First-principles data

Task: estimate the PW6B95-D3(BJ)//ωB97X-D3(BJ) result for the gas-phase silylation Si(CH3)3(N(CH3)2) + SiH4 → CH3Si(CH3)2SiH3 + HN(CH3)2 (remark: not checked against measurements).
Answer: ΔH‡ (298 K, singlet path, vs. separated reactants) 181.0 kJ mol⁻¹

Q: What does r2SCAN on r2SCAN+rVV10 geometries give for a C atom (in C6H18N3Si; bonded to 3 H and N; one of 6 alike) of reacted SiH(NMe2)3 (split into C6H18N3Si (on O) and H (on Ru)) on Ru(0001) surface with a 1/4 ML p(2×2) oxygen adlayer in hcp hollow sites (surface coverage 0.99 nm⁻²) (remark: other products may be lower; the hole is probably overscreened in this small cell)?
A: The C Bader charge (core-hole state, incl. hole charge) is -0.75 e and the adsorbate Bader electron gain in the core-hole state (overstates charge transfer) is 0.39.

Q: What does PBE0-D3(BJ) give for the gas-phase reaction Li(tfac) → Li + tfac (tfac: trifluoroacetylacetonato)?
A: The Li-O internuclear distance to the outgoing ligand in the undissociated reactant is 1.781 angstrom, the summed Wiberg-Mayer bond order to the departing ligand is 0.25, the total Bader charge of the departing ligand in the reactant complex is -0.92 e and the electronic dissociation energy to frozen fragments is 540 kJ mol⁻¹.

Task: estimate the rev-vdW-DF2//r2SCAN+rVV10 result for the reaction O-[C3H9Si]* + Hf(NMe2)4 → O-Hf(NMe2)3* + [C3H9Si]NMe2 (Hf(NMe2)4 = tetrakis(dimethylamido)hafnium) at a full inhibitor layer of (dimethylamino)trimethylsilane (bound by SiMe3(NMe2) + H* → SiC3H9* + C2H7N; 3.4 per nm²), less one molecule per cell, on a-TiO2 (4.1 OH/nm²) (slab cell with a surface area of 1.46 nm²) (remark: not checked against measurements; an unconfirmed saddle; one patch of a glass that a learned potential made).
Answer: apparent barrier (transition state vs. separated reactants) 1.24 eV and ΔE‡ (from the adsorbed state) 2.05 eV

Q: What does LAK + Landauer transport give for Si at the Σ9 (221)[1-10] symmetric tilt grain boundary in fcc Rh (substituting for Rh, 4.62 solute atoms per nm²) (remark: the same calculation in r2SCAN missed its lab check on pure metals' clean boundaries; may not be converged)?
A: The solute-induced increase in specific grain boundary resistance is 0.16 fΩ m², the AR is 0.556 fΩ m², the average electron reflection coefficient is 55.9 % and the Landauer conductance divided by cross-sectional area is 1.005 ×10¹⁵ S/m².

Task: estimate the HISS result for an O vacancy near the interface of m-HfO2(001) on a-SiO2 (2.2 Å into the amorphous SiO2 from interface 1, total charge 0, reaction: among the atoms of Si-Si + a free H atom, a step that breaks Si-Si and Si-O and forms Si-H) (remark: one path at one site in one model; not checked against measurements).
Answer: energy of the initial state relative to the neutral site alone and a free H atom 0.01 eV and energy of the final state relative to the neutral site alone and a free H atom -1.25 eV

Q: What does HISS give for missing oxygen atom in amorphous In-Ga oxide with an In-to-Ga atomic ratio of 2:1 (180-atom supercell, sample 8) (remark: a learned potential made the glass; not checked against measurements; the highest saddle's energy is only estimated)?
A: The long-range migration enthalpy Em from the ground-state site, q = +2 is 1.56 eV.

Task: estimate the HSE06 result for interstitial O in a stack of monoclinic ZrO2(010) between TiN(001) electrodes with 5.5 extra O per nm² (in ZrO2 (monoclinic), d = 4.3 Å from the outer electrode plane at interface 1, 9.2x10^13 cm^-2) (remark: one site in one model; the defect moves or rebonds away from this site; includes a wider rearrangement of the stack; only one void was searched; not checked against measurements).
Answer: E_f at the electrode's EF (O2 molecule reference) -1.63 eV

Task: estimate the HSE06 result for an interstitial Ti atom (Ti_i) in ferroelectric orthorhombic hafnia (remark: a lower state may be missing; less sure for a partly filled d or f shell; the host's gap may be too narrow; this method missed its lab check).
Answer: (+4/+3) level relative to the valence band maximum 2.64 eV, (+4/+3) level's depth below the conduction band minimum 3.43 eV, (+3/+2) level relative to the valence band maximum 3.31 eV, (+3/+2) level's depth below the conduction band minimum 2.76 eV, (+2/+1) level relative to the valence band maximum 4.37 eV and (+2/+1) level's depth below the conduction band minimum 1.71 eV

Task: estimate the r2SCAN result for an O atom (bonded to 2 Ga; 3.87 Å from the defect) at an O vacancy holding one H (charge +1; as H on metal; the missing O was bonded to 1 In, 1 Ga and 1 Zn; nearest metals Ga at 2.0 Å, In at 2.1 Å, Zn at 2.7 Å, In at 3.1 Å and Ga at 3.4 Å) in amorphous InGaZnO4 (cooled at 270 K/ps) (remark: not checked against measurements; a learned potential made the glass; without the cell's charged background, about 0.2 eV higher per unit of positive charge; with the core hole its sign may differ).
Answer: O 1s binding energy shift in the initial-state approximation, relative to the O mean in the pristine film -0.33 eV and initial-state O 1s core-level binding energy shift relative to the same atom in the defect-free structure -0.04 eV

Task: estimate the r2SCAN with half a core hole result for an O atom (of a hydroxyl; neighbours Ga at 1.89 Å (which has 4 O), Zn at 2.15 Å (5 O); H at 0.967 Å; 0.97 Å from the defect) at interstitial H (charge +1; as a hydroxyl; nearest metals Ga at 2.3 Å, Zn at 2.6 Å, Ga at 2.9 Å, In at 3.1 Å and Ga at 3.2 Å) in amorphous mixed oxide of indium, gallium and zinc in the atomic proportions 2:2:1 (broadening of 1 eV, energy axis shifted so the ZnO peak matches experiment) (remark: not checked against measurements; a learned potential made the glass; includes a lasting rearrangement of the glass).
Answer: oxygen K-edge photoabsorption cross section at peak 1 of 2 1.33 Mb and O K-edge absorption cross section at the 2nd of 2 peaks 1.03 Mb

Task: estimate the HSE06 on r2SCAN+rVV10 geometries result for polar o-Hf0.5Zr0.5O2 with 3.12% of the cations replaced by Sr and 1.56% of the O sites left vacant as compensation ((111)-oriented film at +1% biaxial strain, single Zr16Hf15SrO63 special quasirandom structure) (remark: not checked against measurements).
Answer: computed energy gap (counting any defect levels) 5.15 eV